Compound  Symmetry  System  Method  Remark  Result
TaSi  Cmcm  -  LDA  -  density of states within about 0.2 eV of the Fermi level 0.530 states/eV per atom; mean Fermi velocity 5.361 10⁵ m/s
face-centered cubic Au  -  -  LDA  -  density of states within about 0.2 eV of the Fermi level 0.282 states/eV per atom; mean Fermi velocity 13.64 10⁵ m/s
PtTiGeSi  Pmn21  -  PBEsol  -  density of states within about 0.2 eV of the Fermi level 0.381 states/eV per atom; shear modulus (Hill average) 66.79 GPa; Young's modulus (Hill average) 174.7 GPa; Poisson's ratio (Hill average) 0.308; longitudinal speed of sound in a polycrystal 5.146 km/s; transverse speed of sound in a polycrystal 2.712 km/s
BaPtAlSn2  Imm2  on the lattice of BaPtInSn2  optB88-vdW  -  density of states within about 0.2 eV of the Fermi level 0.433 states/eV per atom
TaSi4C3Ge2  Cm  -  HSE06  -  density of states within about 0.2 eV of the Fermi level 0.236 states/eV per atom
MgHfRuRh  F-43m  -  LDA  -  density of states within about 0.2 eV of the Fermi level 0.544 states/eV per atom; mean Fermi velocity 5.550 10⁵ m/s
AlB2As2Sb  Imm2  on the lattice of GaB2As2Sb  LDA  -  density of states within about 0.2 eV of the Fermi level 0.103 states/eV per atom
RhPd3Zn4  P4/mmm  -  PBEsol  -  density of states within about 0.2 eV of the Fermi level 0.233 states/eV per atom
Ti2CO  R3m  -  r²SCAN  -  density of states within about 0.2 eV of the Fermi level 0.187 states/eV per atom; mean Fermi velocity 2.808 10⁵ m/s; Drude plasma energy (mean over directions) 1.935 eV; Drude plasma energy (in the basal plane) 2.104 eV; Drude plasma energy (along c) 1.544 eV; resistivity times mean free path, ρλ (mean over directions) 37.66 10⁻¹⁶ Ω m²
TiIrAgAl6  P4mm  -  r²SCAN  -  density of states within about 0.2 eV of the Fermi level 0.367 states/eV per atom
In4GaPSb4  R3m  -  HSE06  -  density of states within about 0.2 eV of the Fermi level 0.045 states/eV per atom
ZrPtSn  P-62m  -  PBEsol  doubtful: the average over energy may be far from the value at the Fermi level itself, and can even change the other way  density of states within about 0.2 eV of the Fermi level 0.625 states/eV per atom
Sb2AlP2As  P-3m1  -  HSE06  -  density of states within about 0.2 eV of the Fermi level 0.324 states/eV per atom; shear modulus (Hill average) 42.12 GPa; Young's modulus (Hill average) 109.1 GPa; elastic constant C11 132.5 GPa; elastic constant C12 64.61 GPa; elastic constant C13 67.38 GPa
MgZr3N  Pmmm  -2.4% biaxial strain in the (100) plane  r²SCAN+SOC  -  density of states within about 0.2 eV of the Fermi level 0.482 states/eV per atom; energy relative to the unstrained cell 18.02 meV/atom; mean in-plane stress, positive in tension -6.544 GPa
zinc-blende CoN  -  at 3 GPa  AM05  -  density of states within about 0.2 eV of the Fermi level 0.695 states/eV per atom; mean Fermi velocity 5.126 10⁵ m/s
NiPtGe  F-43m  on the lattice of PdPtGe  PBEsol  -  density of states within about 0.2 eV of the Fermi level 0.637 states/eV per atom; mean Fermi velocity 4.743 10⁵ m/s; largest spin moment on one atom 0.000 μB